formula  symmetry  case  functional  remark  result
Ge(100)-(2×1), with one OH and one H on each dimer, and every OH on the same side of the row  -  etch step (*Ge)2(*GeH)Ge(OH) + H2O(g) → (*Ge)(*GeH)Ge(OH)2 + *GeH (H2O breaking the Ge-Ge back bond), at the Ge that starts bonded to O at 1.80, Ge at 2.44, Ge at 2.45 and Ge at 2.52 Å, whose 2.45 Å bond breaks, 1.28 nm² cell  transition-state theory on HSE06-D3(BJ)//r2SCAN+rVV10 with a ωB97M-V cluster correction  r2SCAN+rVV10 missed its lab check on barriers  log10 of the rate of crossing the barrier in s⁻¹ (from the gas at 1 Torr, per free site, 25 °C) -16.5; log10 of the rate of crossing the barrier in s⁻¹ (from the gas at 1 Torr, per free site, 250 °C) -8.5; log10 of the rate of crossing the barrier in s⁻¹ (from the gas at 1 Torr, per free site, 600 °C) -4.1; log10 of the rate constant of crossing the barrier in s⁻¹ (from the adsorbed state, 25 °C) -16.2; log10 of the rate constant of crossing the barrier in s⁻¹ (from the adsorbed state, 250 °C) -4.0; log10 of the rate constant of crossing the barrier in s⁻¹ (from the adsorbed state, 600 °C) 2.5
wurtzite beryllia  -  Ga replacing Be (GaBe), charge state -1, free-carrier scattering neglected, defect concentration 1 × 10²⁰ cm⁻³, directionally averaged  PBEsol (partly with r2SCAN force constants) + T-matrix and Boltzmann transport  the same calculation in r2SCAN missed its lab check on dopants that give free carriers; the defect's scattering is probably a little low  lattice thermal conductivity at 200 K 136 W/(m K); lattice thermal conductivity at 400 K 102 W/(m K); lattice thermal conductivity at 600 K 79.5 W/(m K)
single Co adatom on the Cu(100) surface whose outermost layer is one-quarter Ru  -  -  r2SCAN+rVV10  not checked against measurements; the slab's magnetism may be an artefact; the added element's arrangement is assumed  barrier for exchange with a surface atom 0.829 eV
reaction CH2CHC* → CHCHC* + H* on Al-terminated D023-ZrAl3(110)  -  -  harmonic transition-state theory on rev-vdW-DF2  this method missed its lab check on barriers  log10 of the forward rate constant in s⁻¹ (200 °C) 0.3; log10 of the forward rate constant in s⁻¹ (300 °C) 2.5; log10 of the forward rate constant in s⁻¹ (400 °C) 4.1; log10 of the backward rate constant in s⁻¹ (300 °C, per site at unit coverages) 2.2
hydroxylated α-Al2O3(0001), with 15.3 bridging OH per nm²  -  Al atom (bonded to 3 O, and to O of the surface) of intact adsorbed Al(OiPr)3, coverage 0.73 per nm²  PBEsol ΔSCF on r2SCAN+rVV10 geometries  not checked against measurements  core-level Al 2p3/2 binding-energy shift (relative to Al bonded to 3 O in gaseous Al(OiPr)3) -1.63 eV
Ca-substituted GaSb (F-43m, 3.12% Ca occupancy on the Ga site, 5.5×10²⁰ cm⁻³)  -  periodic array of neutral dopants, undoped r2SCAN+rVV10 lattice, site symmetry 3m, no SOC  TASK on r2SCAN geometries  not checked against measurements; another form is close in energy, and other methods may prefer it  band velocity relative to the undoped band's (corrected for the array's band folding, at the Fermi surface) 0.90; spectral weight kept by the unfolded band (at the Fermi surface) 77 %; share of the band on Ca (at the Fermi surface) 0.9 %; share of the band on the replaced atom before doping (at the Fermi surface) 0.7 %
trimolybdenum silicide  Pm-3n, cubic  vacancy-assisted Cd migration, substitutional on the Mo site, paired with V_Mo  optB86b-vdW on r2SCAN geometries  not checked against measurements; an upper bound; activation energies built on it missed their lab check  migration barrier (along [010]) 3.43 eV; upper bound on the migration barrier (in all three dimensions) 3.74 eV; top of the highest hop in which the guest moves (above the lowest guest-vacancy pair) 1.98 eV
In-Ga-O in the amorphous phase (In:Ga at. ratio 1:5)  -  O atom (bonded to 2 Ga; 3.11 Å from the defect) at interstitial H (charge -1; as a hydroxyl; nearest metals Ga at 2.6 Å, In at 2.7 Å, Ga at 2.8 Å, Ga at 3.1 Å and Ga at 3.2 Å)  DFT-r2SCAN  not checked against measurements; a learned potential made the glass; metals trap two of the electrons, and in HSE06 such forms are almost never as stable as charge +1; includes a lasting rearrangement of the glass; without the cell's charged background, about 0.2 eV higher per unit of positive charge; with the core hole its sign may differ  initial-state O 1s binding-energy shift (relative to its element's mean in the defect-free film) -0.74 eV; initial-state O 1s binding-energy shift (relative to the same atom without the defect) -0.26 eV
4H-silicon carbide  P6_3mc, hexagonal  diffusion of Si-site S via Si vacancies, path: the lowest for long-range travel within one plane, charge +1  DD-r2SCAN  not checked against measurements  migration barrier 6.06 eV
monoclinic hafnium dioxide  P2_1/c, monoclinic  Ba–vacancy defect pair (BaHf–VO), charge -1, spin 1/2, on the O site with 3 Hf at a mean 2.08 Å, about C1 symmetry, nucleus: Hf with 6 O at 1.99 to 2.24 Å, 3.59 Å from the atom with the most spin  PBEsol on HSE06 geometries  hardly checked against measurements for such a metal; the orbital term is left out, and may be large; the isotropic part lacks core polarization  isotropic ¹⁷⁷Hf hyperfine coupling a 135 MHz; axial ¹⁷⁷Hf hyperfine coupling b (A∥ = a + 2b) 12.2 MHz
Ge4SeS3  P-1, triclinic  Al interstitial (Al_{i}), alloy with an ordered atomic arrangement  r2SCAN+rVV10 with HSE06 band edges  a lower state may be missing; a charge may not be stable; unreliable, as a larger cell changes the relaxation energy greatly  relaxation energy (electron capture at charge +2) 0.57 eV
gaseous SnOBr2  -  name: dibromooxotin  G0W0@ωB97X-D3(BJ)//ωB97X-D3(BJ)  not checked against measurements  binding energy of occupied level 8 (counted from the highest, with levels of like energy grouped) 16.4 eV; binding energy of occupied level 9 (counted from the highest, with levels of like energy grouped) 24.8 eV; binding energy of occupied level 10 (counted from the highest, with levels of like energy grouped) 25.2 eV; binding energy of occupied level 11 (counted from the highest, with levels of like energy grouped) 27.1 eV